First-principles data

At the PBEsol on HSE06 geometries level, a defect pair of substitutional boron on the silicon site and substitutional sulfur on the carbon site (B_{Si}–S_{C}) in 4H-SiC (P6_3mc, no. 186) (4H polytype, charge 0, spin 1/2, on the hexagonal site of C and the hexagonal site of Si, about Cs symmetry, nucleus: S with 1 B at 2.09 Å and 3 Si at 2.18 to 2.23 Å, part of the defect, 2.23 Å from the atom with the most spin) (remark: the cell is far too small for this state; sensitive to the k-mesh) shows a quadrupole coupling eQVzz/h of ³³S of 2.08 MHz and a net spin on the atom (in its Voronoi cell) of 0.022 electrons.
According to DD-PBE0 on HSE06 geometries, a defect pair of gallium on the arsenic site and substitutional sulfur on the arsenic site (Ga_{As}–S_{As}) in zinc-blende GaAs (F-43m, no. 216) (charge +1, spin 1, about Cs symmetry, nucleus: S with 4 Ga at 2.44 to 2.50 Å, part of the defect, 4.03 Å from the atom with the most spin) (remark: the ground state is unsure) has a quadrupole coupling eQVzz/h of ³³S of 3.39 MHz and a net spin on the atom (in its Voronoi cell) of 0.004 electrons.